We ran hybrid DFT (HSE06) on YSc2InN4 in R-3m, #166 (-3.6% uniaxial strain along [0001]) and found that its computed band-gap energy is 1.73 eV.
When Föppl-structure LiO (-0.75% biaxial strain in the (0001) plane) is calculated with DFT (r2SCAN), the electron band mass is 0.89 m_0.
When ordered Mg0.75Cd0.125Zn0.125S in Cmmm, #65 is calculated with DFT (LDA) (remark: without LO-TO splitting), the highest-frequency Γ mode without LO–TO splitting is 343 cm-1.
We ran r2SCAN+rVV10 on Lu4IrAuAg2 in R-3m, #166 (-3.6% uniaxial strain along [0001]) and found that its density of states within about 0.2 eV of the Fermi energy is 0.512 states/eV per atom.
When a two-dimensional crystal of FeI2 is calculated with PW91, the net magnetic moment μ is 1.33 μB/atom.
When MoAsF in R3m, #160 (+1.5% uniaxial strain along [1-100]) is calculated with PBE+D3(BJ), the computed lowest direct band-gap energy E_dir is 1.296 eV.
We ran PBE+D3(BJ) on LiBiCl4 in C2/m, #12 and found that its ρ is 3.883 g/cm3, its mean NN distance is 2.628 Å, its unit cell dimension a is 11.92 Å, its b lattice parameter is 3.925 Å, its cell parameter along the c axis is 6.635 Å and its conventional unit cell angle β is 99.76 deg.
We ran DFT (r2SCAN) on SrPd2As2 in I4/mmm, #139 (at 2 GPa) and found that its density of states within about 0.2 eV of the Fermi energy is 0.368 states/eV per atom.
We ran SevenNet-l3i5 (machine-learned potential) on ordered Si0.25Ge0.75 in P-4m2, #115 and found that its E_f is 0.00 eV/atom.
We ran GFN1-xTB (tight binding) on AgCuBr2 in R3m, #160 (+0.75% uniaxial strain along [0001]) and found that its ΔE vs. the undeformed cell is 0.165 meV/atom and its applied uniaxial stress (σ > 0 for tension) is 0.262 GPa.
We ran DFT (PBEsol) on InGaPAs in P3m1 and found that its unit cell dimension a is 4.056 Å, its cell parameter along the c axis is 6.743 Å, its ρ is 5.020 g/cm3, its mean NN distance is 2.472 Å, its shortest As–neighbor distance in the first coordination shell is 2.450 Å and its distance from arsenic to the furthest atom in its first coordination sphere is 2.563 Å.
When BaTlSiH in P3m1 is calculated with PET-OMat-S (machine-learned potential), the min. optical phonon freq. at Γ (imag. as negative) is 76.23 cm-1.
When ordered Zn0.5Hg0.5S0.5Se0.5 in R3m, #160 (-1% biaxial strain in the (0001) plane) is calculated with Stillinger-Weber (force field), the volume is 23.7 Å³ per atom.
When ordered In0.5Ga0.5BN2 in P3m1, #156 is calculated with PET-OMAD-S (machine-learned potential) (remark: without LO-TO splitting), the highest-frequency Γ mode without LO–TO splitting is 1229 cm-1.
When D022 TaAl3 (on the lattice of MoAl3) is calculated with RPBE, the density of states within about 0.2 eV of the Fermi energy is 0.149 states/eV per atom.
When BiTe2 in C2/m, #12 is calculated with HSE06@PBE, the computed band-gap energy is 0.71 eV.
When rocksalt KBr is calculated with SCAN, the harmonic mean of the directional hole effective masses is 1.372 m_0.
We ran DFT (r2SCAN) on a two-dimensional crystal of CrOBr (+1.5% biaxial strain in its plane) and found that its valence band maximum below the vacuum level is 6.04 eV.
When ordered Hf0.5Zr0.5GeO4 in I-4, #82 (-1.5% biaxial strain in the (001) plane) is calculated with DFT (PBE), the strain perpendicular to the (001) plane is 1.344 %.
When Ba2BiTaO6 in R-3, #148 (-2% uniaxial strain along [1-100]) is calculated with MACE-MPA-0 (machine-learned potential) (remark: doubtful: the cells may differ in a second way, such as a distortion that only some of them made, so their differences needn't come from the stated change), the ΔE vs. the undeformed cell is 0.451 meV/atom and the applied uniaxial stress (σ > 0 for tension) is -1.156 GPa.
We ran DFT (PBEsol) on ordered Cs0.5Na0.5Cl in Cmcm, #63 and found that its volume is 30.0 Å³ per atom.
We ran r2SCAN+D3(BJ) on ZrSnTe4 in P-3m1, #164 and found that its volume is 31.9 Å³ per atom.
When ordered In0.25Ga0.75Se in P3m1, #156 is calculated with PET-OMat-S+D3(BJ) (machine-learned potential), the isotropic shear modulus μ (Hill approximation) is 17.80 GPa, the Hill-averaged Young's modulus is 44.60 GPa, the C11 is 83.52 GPa, the C12 is 24.23 GPa, the C13 is 10.78 GPa and the C33 is 37.44 GPa.
We ran DFT (r2SCAN) on MnIr3O4F6 in Fm-3m, #225 and found that its maximum local spin moment is 4.670 Bohr magnetons.